First-principles data

orthorhombic zirconium silicide ZrSi2 in Cmcm, #63, Hf atom occupying a Zr lattice site, element-rich limits at μi = μi(pure element) or where a vacancy formation energy reaches zero, other compounds neglected | RPBE on r²SCAN geometries (remark: not checked against measurements) | solution energy of Hf under Zr-rich conditions, relative to bulk Hf 0.09 eV | solution energy of Hf under Si-rich conditions, relative to bulk Hf -1.57 eV
w-AlN, H-Li pair (H_i–Li_Al), charge 0, spin 1/2, about Cs symmetry, nucleus: N with 3 Al at 1.89 to 1.93 Å and 1 Li at 2.10 Å, with the most spin | HSE06 | ¹⁴N principal hyperfine coupling constant (smallest in magnitude) -15.5 MHz | ¹⁴N A-tensor eigenvalue of intermediate magnitude -15.7 MHz | largest-magnitude principal component of the nitrogen-14 hyperfine interaction 90.1 MHz | core spin-polarisation contribution to the ¹⁴N Fermi contact term -34.7 MHz
4H-SiC, C-S pair (C_i–S_C), hexagonal C site, spin moment 0 μB in charge state 0 and 1 μB in charge state -1 | HSE06 (remark: it has rearranged away from the named sites) | (0/1-) thermodynamic transition level above the valence band edge 3.04 eV | (0/1-) thermodynamic transition level below the conduction band edge 0.10 eV
NiSi2(111) surface reaction Ni(CH2CHCH2)2* → Ni(CH2CHCH2)(CH2CHCH)* + H* (Si-terminated slab, 15.6 at./nm² of preadsorbed Si), slab area 1.15 × 10⁻¹⁴ cm² per cell | harmonic transition-state theory on r²SCAN+rVV10//rev-vdW-DF2 (remark: the same calculation in rev-vdW-DF2 missed its lab check on clean surfaces' barriers; the surface itself rearranges; the layer rearranges into a higher form than its reference, and a lower one may exist; may be too fast, as any rise to the separated fragments isn't counted) | log10 k_fwd (s⁻¹) at 200 °C 0.0 | log10 k_fwd (s⁻¹) at 300 °C 2.3 | log10 k_fwd (s⁻¹) at 400 °C 4.0 | common logarithm of the reaction probability per molecule striking the surface from the gas at 300 °C 0.0